Simulation summary

CoNiPtSi6 in Imm2; DFT (r2SCAN); density of states within about 0.4 eV of the Fermi energy: 0.150 states/eV per atom
Cs₂ReCl₆ in Fm3̄m; rSCAN; largest single-site spin moment (m_max): 2.435 μ_B
2H-SiC in P6₃mc; DFT (r2SCAN); Voigt–Reuss–Hill shear modulus: 202.4 GPa; polycrystalline Young's modulus (Hill): 468.4 GPa; Poisson's ratio (Hill): 0.157; polycrystalline longitudinal sound velocity: 12.43 km/s; aggregate shear-wave velocity VS: 7.924 km/s; ΘD (elastic): 1191 K [measured: SiC (3C, F-43m): Debye temperature 1200 K (300 K); SiC (mixed 4H and 6H, P63mc): Young's modulus 440 GPa (ceramic, 1 wt% C added, 0.22 wt% O in powder, mainly 6H); SiC (phase not stated): shear modulus 186 GPa, Poisson's ratio 0.14 (ceramic grade SiC-3), longitudinal speed of sound 11.82 km/s (ceramic, 293 K, sintered), transverse speed of sound 7.5 km/s (ceramic, 298 K, hot-pressed)]
Ti₃MnO₈ in P6₃mc; B3LYP; computed largest spacing between adjacent energy levels near the Fermi level: 3.768 eV; computed energy gap between occupied and unoccupied states: 3.768 eV; largest single-site spin moment (m_max): 2.956 μ_B